At the HSE level, cubic BaMg2La (No. 225) shows a density of states within about 0.2 eV of the Fermi level of 0.762 states/eV per atom and a mean Fermi velocity of 4.474 10⁵ m/s. At the GGA-PBEsol level, rhombohedral Fe2AsI (No. 160) (same cell size and shape as Fe2AsBr) shows a density of states within about 0.2 eV of the Fermi level of 0.782 states/eV per atom, a mean Fermi velocity of 2.167 10⁵ m/s, a spin polarisation near the Fermi level of -30.29 % and a largest spin moment on one atom of 2.217 μB. According to r2SCAN-L, cubic WCu3 (No. 225) (-3.6% biaxial strain in (001), no Poisson relaxation) has a density of states within about 0.2 eV of the Fermi level of 0.553 states/eV per atom, a mean Fermi velocity of 3.596 10⁵ m/s, an energy relative to the unstrained cell of 47.06 meV/atom and a mean in-plane stress, positive in tension of -17.39 GPa. At the PBEsol+SOC level, tetragonal Nb3MnFe2 (No. 123) shows a density of states within about 0.2 eV of the Fermi level of 0.729 states/eV per atom, a largest spin moment on one atom of 1.249 μB and a largest orbital moment on one atom, in size of 0.032 μB. According to revTPSS, ZrHf3N4 (Cmmm) (on the lattice of ZrTi3N4) has a density of states within about 0.2 eV of the Fermi level of 0.250 states/eV per atom. According to r²SCAN, Hf2FeIr (P4/mmm) has a density of states within about 0.2 eV of the Fermi level of 0.673 states/eV per atom, a mean Fermi velocity of 4.263 10⁵ m/s, a spin polarisation near the Fermi level of -9.37 % and a largest spin moment on one atom of 2.128 μB. According to r²SCAN, A15 Nb3Ir (ε_[111] = -0.5%, uniaxial) has a density of states within about 0.2 eV of the Fermi level of 0.602 states/eV per atom, an energy relative to the unstrained cell of 0.359 meV/atom and a uniaxial stress, positive in tension of -1.151 GPa. At the HISS+SOC level, rhombohedral LaPdCuCd (No. 160) shows a density of states within about 0.2 eV of the Fermi level of 0.443 states/eV per atom and a mean Fermi velocity of 6.498 10⁵ m/s.